When AgInAl5 (P4/mmm, No. 123) is calculated with r2SCAN, the D(E) averaged from about 0.2 eV below to about 0.2 eV above EF is 0.346 states/eV per atom.

We ran LDA on W3Pd2 (I4/mmm) and found that its D(E) averaged from about 0.2 eV below to about 0.2 eV above EF is 0.751 states/eV per atom.

When anti-ReO3-type trisodium nitride is calculated with HSE06, the D(E) averaged from about 0.2 eV below to about 0.2 eV above EF is 0.606 states/eV per atom and the ⟨vF⟩ is 1.102 10⁵ m/s.

We ran LAK on SnGe2Pb2 (Imm2, No. 44) and found that its D(E) averaged from about 0.2 eV below to about 0.2 eV above EF is 0.164 states/eV per atom.

We ran HSE06 on Ca2IrZnC (P4/mmm, No. 123) (at 10 GPa) and found that its D(E) averaged from about 0.2 eV below to about 0.2 eV above EF is 0.321 states/eV per atom.

When Ti2Ag (I4/mmm, No. 139) is calculated with LDA, the D(E) averaged from about 0.2 eV below to about 0.2 eV above EF is 0.751 states/eV per atom and the ⟨vF⟩ is 3.118 10⁵ m/s.

We ran PBEsol on PdPtSi2 (P4mm, No. 99) (+1% uniaxial strain along [100], other dimensions held) and found that its D(E) averaged from about 0.2 eV below to about 0.2 eV above EF is 0.191 states/eV per atom, its ⟨vF⟩ is 7.316 10⁵ m/s, its strain energy Es is 1.026 meV per atom and its stress along the uniaxial loading direction (positive for tension) is 2.249 GPa.

When praseodymium oxyselenide (Pr2O2Se) (P-3m1, No. 164) (on the lattice of Pr2O2S) is calculated with PBEsol, the D(E) averaged from about 0.2 eV below to about 0.2 eV above EF is 2.588 states/eV per atom, the spin polarisation of the electronic states near the Fermi level is 100 % and the max. atomic spin moment ms is 1.838 Bohr magnetons.

When Ta2W3C2N3 (P3m1, No. 156) is calculated with LDA, the D(E) averaged from about 0.2 eV below to about 0.2 eV above EF is 0.212 states/eV per atom.

When MoSi2-type Ti2Pd (I4/mmm, No. 139) (+1% uniaxial strain along [001]) is calculated with LDA, the D(E) averaged from about 0.2 eV below to about 0.2 eV above EF is 0.676 states/eV per atom and the ⟨vF⟩ is 3.944 10⁵ m/s.

When Cu2TeS (Cmc2_1, No. 36) (on the lattice of Ag2TeS) is calculated with optPBE-vdW (remark: doubtful: a control may not isolate what it is meant to, or may not be quite as described), the D(E) averaged from about 0.2 eV below to about 0.2 eV above EF is 0.140 states/eV per atom.

We ran LDA+SOC on Ni3AuIn2 (P6/mmm, No. 191) and found that its D(E) averaged from about 0.2 eV below to about 0.2 eV above EF is 0.778 states/eV per atom.